{"compound": "Si(100)-(2×1), with one F on each dimer atom", "system": "N atom (in C5H5N; bonded to 2 C, and to Si of the surface) of reacted pyridine (inserted into a surface Si-Si bond), coverage 0.85 per nm²", "method": "r2SCAN ΔSCF on r2SCAN+rVV10 geometries", "remark": "not checked against measurements; other products may be lower", "core-level N 1s binding-energy shift (relative to N bonded to 2 C in gaseous pyridine) [eV]": 0.14, "initial-state part of the N 1s shift (relative to N bonded to 2 C in gaseous pyridine) [eV]": 2.49, "final-state (screening) part of the N 1s shift (relative to N bonded to 2 C in gaseous pyridine) [eV]": -2.35}
{"compound": "α-cristobalite SiO2(101) with 4.9 single silanols per nm²", "system": "N atom (in C6H17HfN2O2; bonded to 2 C and Hf; one of 2 alike) of the adsorbed product of the step O-Hf(NEtMe)3* + H2O2 → O-Hf(NEtMe)2(OOH)* + HNEtMe (earlier: Hf(NEtMe)4 binds at O-H and loses NEtMe as HNEtMe), coverage 0.61 per nm²", "method": "r2SCAN ΔSCF on r2SCAN+rVV10 geometries", "remark": "not checked against measurements; the product may have lower forms", "N 1s core-electron binding energy (CEBE) relative to that of N with 2 C and one Hf as bonded neighbors in the free TEMAH molecule [eV]": 0.07, "N 1s binding energy shift excluding final-state screening, with respect to N bonded to 2 C and Hf in gas-phase TEMAHf [eV]": 0.50, "N 1s BE shift due to core-hole screening, relative to N coordinated by 2 C and Hf in gas-phase TEMAH [eV]": -0.43}
{"compound": "bare AlN (10-10) substrate", "system": "N atom (bonded to 2 H and C, and to Al of the surface; donating an H bond to N) of intact adsorbed aniline, coverage 1.08 per nm²", "method": "r2SCAN ΔSCF on r2SCAN+rVV10 geometries", "remark": "not checked against measurements", "N 1s CLS vs. N bonded to 2 H and C in gaseous benzenamine [eV]": 0.51, "initial-state part of the N 1s shift (relative to N bonded to 2 H and C in gaseous aniline) [eV]": 2.07, "final-state (screening) part of the N 1s shift (relative to N bonded to 2 H and C in gaseous aniline) [eV]": -1.56}
{"compound": "Si3N4 on polar Al0.25Ga0.75N surfaces", "system": "N atom (bonded to 3 Ga at 1.86 to 1.87 Å; 5.6 Å from the defect's centre; 0.8 Å into the Al0.25Ga0.75N from the interface at the N face (000-1) of Al0.25Ga0.75N) at an N vacancy (charge -1; 1.4 Å into the amorphous Si3N4 from the interface at the N face (000-1) of Al0.25Ga0.75N) in a stack", "method": "PBEsol ΔSCF on HSE06 geometries", "remark": "atoms' shifts narrowly missed their lab check; one small model of the interface; not converged with the cell's size", "shift in the nitrogen 1s core-electron binding energy from its mean inside the pristine Al0.25Ga0.75N [eV]": -1.05, "initial-state part of ΔEB(N 1s) w.r.t. the mean EB of interior sites in Al0.25Ga0.75N with the defect absent [eV]": -0.92}
{"compound": "amorphous Al2O3 surface with OH at an areal density of 7.2 nm⁻²", "system": "N atom (bonded to H and 2 C, and to Al of the surface) of intact adsorbed HNEt2, coverage 0.90 per nm²", "method": "PBEsol ΔSCF on r2SCAN+rVV10 geometries", "remark": "not checked against measurements; one small patch, and a learned potential made the glass; the surface is metastable, as it has a lower form", "core-level N 1s binding-energy shift (relative to N bonded to H and 2 C in gaseous HNEt2) [eV]": 1.13}
{"compound": "clean (-111) face of ZrO2 in the monoclinic phase", "system": "N atom (in C2H6N; bonded to 2 C, and to Zr of the surface) of the adsorbed product of the step Hf(NMe2)4 → Hf(NMe2)3* + NMe2*, coverage 0.75 per nm²", "method": "PBEsol ΔSCF on r2SCAN+rVV10 geometries", "remark": "not checked against measurements; the product may have lower forms", "shift of the nitrogen 1s binding energy from that of nitrogen bonded to 2 C and one Hf in tetrakis(dimethylamino)hafnium vapour [eV]": -0.94}
{"compound": "Ir(111)-(2×2) with 0.25 ML of O in fcc sites", "system": "N atom (bonded to 2 C and Ti, and to Ir of the surface; one of 2 alike) of intact adsorbed Ti(NMe2)4, coverage 0.98 per nm²", "method": "RPBE ΔSCF on r2SCAN+rVV10 geometries", "remark": "not checked against measurements; partly dissociated, with a bond stretched by over 18%", "XPS chemical shift of N 1s relative to nitrogen bonded to 2 C and Ti in gaseous tetrakis(dimethylamido)titanium, corrected by adding the adsorbate-free substrate's work function [eV]": 0.48}
{"compound": "bare a-InGaZnO4", "system": "N atom (bonded to 2 C and Ti, and to Zn of the surface) of intact adsorbed Ti(NMe2)4, coverage 0.86 per nm²", "method": "PBEsol ΔSCF on r2SCAN+rVV10 geometries", "remark": "not checked against measurements; one small patch, and a learned potential made the glass; at best metastable, as a reacted form is lower", "ΔBE(N 1s) vs. N bonded to 2 C and Ti in Ti(NMe2)4(g) [eV]": 1.35}
{"compound": "β-Si3N4", "space_group": "#176", "system": "Al-for-Si substitution complexed with H at an interstitial site, charge 0, atom: N with 1 H at 1.06 Å, 2 Si at 1.78 Å and 1 Al at 1.92 Å, 1.1 Å from the defect", "method": "r2SCAN ΔSCF", "remark": "such values missed their lab check", "N 1s core-level shift relative to the same site in the perfect crystal [eV]": 1.17, "N 1s core-level binding energy shift relative to the average over N sites in the perfect crystal [eV]": 0.87, "N 1s BE shift due to initial-state effects, relative to the same lattice site in the pristine bulk [eV]": 1.03, "screening contribution to the N 1s binding-energy shift with respect to the corresponding site in the pristine crystal [eV]": 0.14}
{"compound": "F/a-HfO2 at 6.7 F atoms nm⁻²", "system": "N atom (bonded to 2 H and C, and to Hf of the surface) of intact adsorbed aniline, coverage 0.84 per nm²", "method": "PBEsol ΔSCF on r2SCAN+rVV10 geometries", "remark": "not checked against measurements; one small patch, and a learned potential made the glass; the surface is metastable, as it has a lower form", "N 1s CLS vs. N bonded to 2 H and C in gaseous benzenamine [eV]": 1.21}
{"compound": "wurtzite GaN", "space_group": "P63mc", "system": "F on N's site next to a vacancy of Ga, charge -1, atom: N with 3 Ga at 1.85 to 1.86 Å, 2.1 Å from the defect", "method": "HSE06 ΔSCF on r2SCAN geometries", "remark": "such values missed their lab check", "N 1s XPS chemical shift relative to the defect-free host [eV]": -1.93}
{"compound": "SiO2/Si3N4", "system": "N atom (bonded to 4 Si at 1.79 to 1.83 Å; 1.8 Å from the defect's centre; 5.6 Å into the amorphous Si3N4 from the interface) at a Si dangling bond (backed by three N) (charge +1; 6.4 Å into the amorphous Si3N4 from the interface) in a stack", "method": "PBEsol ΔSCF on HSE06 geometries", "remark": "atoms' shifts narrowly missed their lab check; one small model of the interface", "nitrogen 1s binding energy minus its average over the interior of the amorphous Si3N4 lacking the defect [eV]": 1.85, "initial-state N 1s CLS vs. the mean line of the defect-free a-Si3N4 interior [eV]": 1.86, "final-state contribution to the N 1s core-level shift relative to the mean line inside defect-free amorphous Si3N4 [eV]": -0.01}
{"compound": "bare Ru(0001)", "system": "N atom (bonded to 2 C, and to Ru of the surface) of intact adsorbed imidazole, coverage 0.99 per nm²", "method": "PBEsol ΔSCF on r2SCAN+rVV10 geometries", "remark": "not checked against measurements", "core-level N 1s binding-energy shift (relative to N bonded to 2 C in gaseous imidazole, after adding the adsorbate-free surface's work function) [eV]": -1.01}
{"compound": "Si0.5Ge0.5(100)-(2×1):H with one H per dimer atom", "system": "N atom (in C6H18N3Sn; bonded to 2 C and Sn; one of 3 alike) of reacted Sn(NMe2)4 (split into C6H18N3Sn (on Ge) and C2H6N (on Si)), coverage 0.82 per nm²", "method": "PBEsol ΔSCF on r2SCAN+rVV10 geometries", "remark": "not checked against measurements; one random arrangement of the alloy; other products may be lower", "ΔEB(N 1s) vs. gas-phase Sn[N(CH3)2]4 (N bonded to 2 C and Sn) [eV]": -1.11}
{"compound": "bare Rh(111)", "system": "N atom (bonded to 2 H and N, and to Rh of the surface; one of 2 alike) of intact adsorbed N2H4, coverage 1.01 per nm²", "method": "r2SCAN ΔSCF on r2SCAN+rVV10 geometries", "remark": "not checked against measurements", "N 1s core-level shift relative to N bonded to 2 H and one N in gas-phase N2H4 after adding the work function of the adsorbate-free surface [eV]": 0.34, "nitrogen 1s binding energy shift excluding final-state relaxation (measured from N with 2 H and one N as bonded neighbours in N2H4 vapour, aligned to the vacuum level by adding the adsorbate-free work function) [eV]": 4.11, "final-state term of the N 1s CLS (ref. N bound to 2 H and N in N2H4 gas, adsorbate-free surface WF added) [eV]": -3.77}
{"compound": "bare, unpassivated (001) surface of the C54 polymorph of TiSi2", "system": "N atom (bonded to H and 2 C, and to Ti of the surface) of intact adsorbed HNMe2, coverage 0.64 per nm²", "method": "PBEsol ΔSCF on r2SCAN+rVV10 geometries", "remark": "not checked against measurements; the thin slab distorts; the surface is metastable, as it has a lower form", "core-level N 1s binding-energy shift (relative to N bonded to H and 2 C in gaseous HNMe2, after adding the adsorbate-free surface's work function) [eV]": -0.48}